DFT results

At the r²SCAN+rVV10 level, hexagonal BaAl(BO₃)F₂ in P6̄2c shows a bulk modulus of 85 GPa.
According to DFT-r2SCAN, orthorhombic Zr₃Cu₄Si₄ in Immm has a bulk modulus of 156 GPa.
At the DFT-r2SCAN level, tetragonal Ag₂HgGeSe₄ in I4̄2m shows a bulk modulus of 49 GPa.
According to r²SCAN+U+rVV10, triclinic Cu₇RuV₈O₃₂ in P1 has a bulk modulus of 98 GPa.
According to DFT-r2SCAN, cubic Hf₆Pt₇Al₁₆ in Fm3̄m has a bulk modulus of 161 GPa.
At the DFT-r2SCAN level, cubic RhGe₆₃ in P4̄3m shows a bulk modulus of 71 GPa.
According to r²SCAN+rVV10, orthorhombic Nd₅Tl₂Te₂ in Cmce has a bulk modulus of 58 GPa.
At the DFT-r2SCAN level, trigonal Pt₂HgPo₃ in P3̄m1 shows a bulk modulus of 47 GPa.
At the DFT-PBEsol level, theta-Al2O3 in C2/m shows a bulk modulus of 192 GPa. In experiments on Al2O3 (phase not stated), the bulk modulus is 252 GPa (300 K).
According to DFT-r2SCAN, Hf₂AlN MAX phase has a bulk modulus of 166 GPa.
According to DFT-r2SCAN, orthorhombic Nb₅Ru in Cmmm has a bulk modulus of 201 GPa.
At the r²SCAN+rVV10 level, tetragonal La₄Al₂O in I4/mmm shows a bulk modulus of 55 GPa.
According to r²SCAN+rVV10, monoclinic Na₂Pb₃Br₈ in C2/m has a bulk modulus of 19 GPa.
According to r²SCAN+rVV10, chalcopyrite TlCuS₂ has a bulk modulus of 68 GPa.
According to r²SCAN+U, monoclinic BaMn₃O₆ in C2/m has a bulk modulus of 134 GPa.
According to DFT-r2SCAN, Pt7Sn8ReS8 in P1 has a bulk modulus of 121 GPa.